First-principles data

- HfGeO4 (I4_1/amd, #141): HSE06@PBE theoretical band-gap energy 6.18 eV
- Pb2CdSSe2 (I4mm): HSE theoretical band-gap energy 0.44 eV